Computed values

Q: What does r2SCAN+rVV10 give for BaAg₂GeTe₄ in I222?
A: The C44 is 10.1 GPa, the C55 is 14.0 GPa and the C66 is 17.8 GPa.

Task: estimate the r2SCAN result for Ti₃Pd₄In₂ in C2/m.
Answer: C44 41.2 GPa, C55 33.9 GPa, C66 68.7 GPa, C15 36.0 GPa, C25 -34.1 GPa and C35 -9.6 GPa